Simulation summary

monoclinic Ge2 Ni1 Sr2 (C2/m) by r2SCAN+rVV10 -> density of states N(E) averaged over approximately EF ± 0.4 eV 0.576 states/eV per atom
cubic Ta (Im3̄m), substitutional palladium impurity, 1 out of 32 by r2SCAN (remark: doubtful) -> density of states N(E) averaged over approximately EF ± 0.4 eV 1.164 states/eV per atom